First-principles data

## (110)-oriented fcc Ca surface in Fm3̄m, slab thickness = 5.8 Å
PET-OMat-S (machine-learned potential) results
specific surface energy: 0.47 J/m2

## (101̄0)-oriented InN surface, slab thickness = 12.4 Å
r2SCAN results
calculated minimum direct band gap: 0.353 eV
experiment: bulk InN (P63mc): band gap 0.7 eV (300 K, direct)

## CdPbSeTe in P3m1
PBEsol results
unit-cell parameter a: 4.623 Å
c-axis lattice parameter: 7.866 Å
theoretical density: 6.000 g/cm3
nearest-neighbor distance averaged over all atoms: 2.749 Å
minimum distance between any two atoms: 2.649 Å

## hexagonal Sc₂CO in P6̄m2
PBEsol results
unit-cell parameter a: 3.764 Å
c-axis lattice parameter: 4.462 Å
theoretical density: 3.577 g/cm3
nearest-neighbor distance averaged over all atoms: 2.173 Å
minimum distance between any two atoms: 2.173 Å

## rhombohedral GaInO₃ in R3c, neutral gallium-on-indium antisite, supercell of 40 atoms
r2SCAN results
mean outward NN displacement Δr around the defect: -0.117 Å
maximum host-atom displacement: 0.163 Å

## GeSi4C4Sn in Cm, neutral C vacancy (site 2 of 4), 30-atom cell, from the pure elements
PBE+D3(BJ) results
remark: doubtful: it includes the strain energy of another functional's geometry
energy of formation: 3.13 eV

## (100)-oriented layered perovskite TiLaKO₄ surface, slab thickness = 7.6 Å
r2SCAN results
IP: 4.79 eV

## monoclinic In₃AgNa₂S₆ in C2/m
LDA results
remark: doubtful
electron effective mass m*: 0.40 m_0

## monoclinic Si₇Ge₄Sn₃ in Cm
PBE results
E_f: 0.09 eV/atom

## rhombohedral Sb₂Se₂Te in R3m, sheet, 3 monolayers
HSE06 results
remark: doubtful
IP: 4.32 eV

## (010)-oriented orthorhombic AlGa₂As₂Sb surface in Imm2, slab thickness = 8.3 Å
PBEsol results
specific surface energy: 0.63 J/m2

## BiSbTe₃, silicon substitutional on antimony in a sheet, doped with 25% silicon, biaxially strained in-plane by +0.8%
PBE results
remark: doubtful: the moment doesn't fit the electron count, so bands are partly filled on this k-mesh
M_tot per cell: 0.778 Bohr magnetons
largest single-site spin moment (m_max): 0.146 Bohr magnetons

## (100)-oriented orthorhombic ZrHfO₄ surface in Pmmn, slab thickness = 7.2 Å
HSE06@PBE results
calculated energy band gap: 5.48 eV

## rhombohedral AlGa₂N₃ in R3, silicon substitutional on gallium (site 2 of 2), 1 out of 16
r2SCAN results
substitution energy: 1.01 eV

## orthorhombic Al₂AsSb in C222, neutral antimony-on-arsenic antisite (site 2 of 2), supercell of 24 atoms
HSE06@PBE results
calculated largest Eg near the Fermi energy: 1.582 eV
calculated E_LUMO − E_HOMO: 1.582 eV

## Ca2NF in R-3m, (11-20) surface, 3.5 Å film
HSE06@PBE results
EA: 1.70 eV

## rhombohedral NbTa₃Li₂Na₂O₁₂ in R3
LDA results
remark: doubtful: the cell and its end members may not have kept one structure
energy relative to the composition-weighted average of NaLiNb₂O₆ and NaLiTa₂O₆ in their R3 forms: 0.961 meV per atom

## tetragonal SrBaO₂ in P4/mmm
rigid-ion Morse (force field) results
atomic volume: 19.0 A^3/atom

## (0001)-oriented trigonal Mg₂CaSb₂ surface in P3̄m1, slab thickness = 14.9 Å
PBEsol results
IP: 3.91 eV

## perovskite MgKF₃ in Pm3̄m
PBE results
remark: doubtful
hole effective mass (harmonic mean over directions): 2.525 m_0

## tetragonal SnTiSr₂O₆ in P4/mmm
BLYP results
E_f: -2.79 eV/atom

## NiAgCu2 in I-4m2
EAM (force field) results
atomic volume: 13.3 A^3/atom

## trigonal Al₁₀MoNb in P312, iron substitutional on aluminum (site 4 of 5), 1 out of 30
PBE results
unit-cell parameter a: 4.956 Å
c-axis lattice parameter: 8.906 Å
average bond length at the dopant site (12 nearest neighbors): 2.792 Å
relative change in mean atomic volume: -0.732 %

## (112̄0)-oriented rhombohedral InZnScO₄ surface in R3m, slab thickness = 6.9 Å
PBEsol results
remark: doubtful: it includes the strain energy of another functional's geometry
specific surface energy: 1.20 J/m2